Calculations on an O atom (neighbours Zn at 1.88 Å (which has 2 O), Zn at 1.89 Å (4 O), In at 2.14 Å (5 O); 3.3 Å from the defect) at an O vacancy (charge 0; the missing O was bonded to 2 In, 1 Ga and 1 Zn; nearest metals Zn at 1.5 Å, Ga at 1.6 Å, In at 2.3 Å, In at 2.6 Å and Zn at 3.8 Å) in a-InGaZnO4 (low density, 5.53 g/cc) (1 eV broadening, energy scale calibrated to ZnO's measured peak) with r²SCAN with a full core hole (remark: such values missed their lab check; a learned potential made the glass) yield an onset of the O K-edge absorption (where the cross-section reaches 0.25 Mb) of 531.36 eV, a centroid of the O K-edge absorption (over 528 to 548 eV) of 538.70 eV, a peak energy of the O K-edge absorption (1st of 3 peaks) of 533.1 eV, a peak energy of the O K-edge absorption (2nd of 3 peaks) of 536.3 eV and a peak energy of the O K-edge absorption (3rd of 3 peaks) of 544.6 eV.

Calculations on Si-site As in alpha-quartz silica (charge -1, atom: O with 1 Si at 1.61 Å and 1 As at 1.83 Å, 1.8 Å from the defect) with PBEsol ΔSCF on r²SCAN geometries (remark: such values missed their lab check) yield a core-level O 1s binding-energy shift (relative to the perfect crystal) of -2.09 eV.